monoclinic GeNiP3 (Cc) | r²SCAN | density of states N(E) averaged over approximately EF ± 0.2 eV 0.310 states/eV per atom
Nb4NiP (P4/mcc), (101) surface, 5.8 Å film | HISS | density of states N(E) averaged over approximately EF ± 0.2 eV 0.735 states/eV per atom
Ba2PdPt, thin (100)-oriented layer, slab thickness of about 11 Å, indexed in the ordered cell, Pd atoms nearest the surface replaced with Au | GGA-PBEsol | density of states N(E) averaged over approximately EF ± 0.2 eV 0.440 states/eV per atom
tetragonal HfNi8 (I4/mmm) | rev-vdW-DF2 | density of states N(E) averaged over approximately EF ± 0.2 eV 1.340 states/eV per atom | spin polarization around the Fermi energy -40.16 % | maximum site-projected spin moment 0.259 Bohr magnetons